Compound & Symmetry & Functional & Remark & ΔE$_f$ [eV/atom] \\
\hline
AlAs$_{2}$GaIn$_{4}$Sb$_{4}$ & C222 & PET-OMAD-S (machine-learned potential) & - & 0.00 \\
tetragonal Rh$_{12}$Ir$_3$Fe & P4/mmm, #123 & r²SCAN & - & -0.03 \\
tetragonal AuRhMg$_2$ & P4/mmm, #123 & WC & doubtful: it includes the strain energy of another functional's geometry & -0.57 \\
tetragonal Zn$_4$HgTe$_5$ & I$\bar{4}$m2, #119 & PET-MAD-S 1.6+D3(BJ) (machine-learned potential) & - & -0.49 \\
monoclinic Ga$_3$In$_3$P$_2$Sb$_2$As$_2$ & C2, #5 & MACE-MPA-0+D3(BJ) (machine-learned potential) & - & -0.17 \\
orthorhombic Pd$_3$MgSr$_3$ & Cmcm, #63 & PET-MAD-S 1.6 (machine-learned potential) & - & -0.62 \\
trigonal Cu$_2$Pt$_3$ & P$\bar{3}$m1, #164 & r2SCAN+SOC & doubtful: it includes the strain energy of another functional's geometry & -0.12 \\
Pb4SnTe5 & Immm & GGA-PBEsol & - & -0.36 \\
orthorhombic MnFeVGeN & Fmmm, #69 & SevenNet-0 (machine-learned potential) & - & -0.42 \\
InLaTe$_3$Zn & P2$_1$/m, monoclinic & MACE-MPA-0 (machine-learned potential) & - & -0.85 \\
InAl2N3 & Imm2 & optB86b-vdW & doubtful: it includes the strain energy of another functional's geometry & -1.04 \\
Sc5TiIn6 & Immm & vdW-DF & doubtful: it includes the strain energy of another functional's geometry & -0.29 \\